Q: What does PBEsol + Kubo-Greenwood give for antisite disorder in RhSi [P213] (long-range order parameter 0.75, where 1 is ordered and 0 random, atoms at rest, averaged over directions) (remark: not checked against measurements; the true value may be far higher, owing to localization; may be somewhat high, as the method gives the perfect crystal a resistivity too; the host has few or slow carriers, so it may be off severalfold; the lattice partly rebuilt itself on relaxing; not fully relaxed)?
A: The residual resistivity ρ$_{0}$ is 313 μΩ cm.

Task: estimate the r²SCAN + Kubo-Greenwood on PBEsol geometries result for titanium atoms randomly occupying silicon lattice sites in TiSi$_{2}$ [Fddd, no. 70] (Si-site fraction 18%, overall site fraction 11.9/100, no phonons, direction-averaged) (remark: not checked against measurements; a cell changed shape, which a film might not allow).
Answer: residual resistivity ρ$_{0}$ 169 μΩ cm and ρ$_{res}$/c (c = defect concentration) 14 μΩ cm per % of sites

Q: What does r²SCAN + Kubo-Greenwood on PBEsol geometries give for random vacancies on the Ni sublattice of NiAl$_{3}$ [Pnma, no. 62] (Ni-site fraction 25%, overall site fraction 6.2/100, no phonons, direction-averaged) (remark: not checked against measurements)?
A: The residual resistivity ρ$_{0}$ is 34.4 μΩ cm and the ρ$_{res}$/c (c = defect concentration) is 5.5 μΩ cm per % of sites.

Task: estimate the r²SCAN + Kubo-Greenwood on PBEsol geometries result for random vacancies on the Sc sublattice of ScAl$_{3}$ [Pm-3m, no. 221] (Sc-site fraction 48%, overall site fraction 12.0/100, no phonons, direction-averaged) (remark: not checked against measurements).
Answer: residual resistivity ρ$_{0}$ 70.2 μΩ cm and ρ$_{res}$/c (c = defect concentration) 5.8 μΩ cm per % of sites

Task: estimate the PBEsol + Kubo-Greenwood result for anti-site disordering in YAl$_{2}$ [Fd-3m, no. 227] (degree of long-range order η = 0.76, 1 for perfect order, 0 for a random alloy, no lattice vibrations, isotropic average) (remark: not checked against measurements).
Answer: residual resistivity ρ$_{0}$ 144 μΩ cm

Task: estimate the LDA + Kubo-Greenwood on PBEsol geometries result for randomly located oxygen interstitial defects (O_i) in AlNi [Pm-3m, no. 221] (c = 2.8/100 per lattice site, no phonons, direction-averaged) (remark: not checked against measurements; not fully relaxed).
Answer: residual resistivity ρ$_{0}$ 32.3 μΩ cm and ρ$_{res}$/c (c = defect concentration) 11 μΩ cm per % of sites

Q: What does PBEsol + Kubo-Greenwood give for random vacancies on the Al sublattice of ZrAl$_{3}$ [I4/mmm, no. 139] (D0_23 structure, 2.9 defects per 100 lattice sites, i.e. 4% of the Al sublattice, static lattice, orientationally averaged) (remark: not checked against measurements)?
A: The residual resistivity ρ$_{0}$ is 55.2 μΩ cm and the ρ$_{res}$/c (c = defect concentration) is 19 μΩ cm per % of sites.

Task: estimate the r²SCAN + Kubo-Greenwood on PBEsol geometries result for silicon atoms randomly occupying cobalt lattice sites in CoSi$_{2}$ [Fm-3m, no. 225] (Co-site fraction 36%, overall site fraction 12.1/100, no phonons, direction-averaged) (remark: not checked against measurements; a cell changed shape, which a film might not allow).
Answer: residual resistivity ρ$_{0}$ 144 μΩ cm and ρ$_{res}$/c (c = defect concentration) 12 μΩ cm per % of sites